DFT results

Q: What does r2SCAN give for V at the Mo(110)/TiN(111) coincidence interface with Ti-terminated TiN (interfacial solute density of one atom per 0.98 nm², 14:13 surface cells in coincidence at 0.8°, TiN side strained by 0.2% and -2.7%) (remark: not checked against measurements; an idealized interface, with no sites tried inside the TiN)?
A: The free-surface segregation energy from a substitutional site in bulk Mo (negative if bound) (solute on the TiN fracture surface) is 1.15 eV.

Task: estimate the r2SCAN result for P at the Σ11 (113)[1-10] symmetric tilt grain boundary in bcc Mo (one solute atom per 0.99 nm²) (remark: not checked against measurements).
Answer: free-surface segregation energy from a substitutional site in bulk Mo (negative if bound) (solute at its most stable site on either fracture surface) -3.06 eV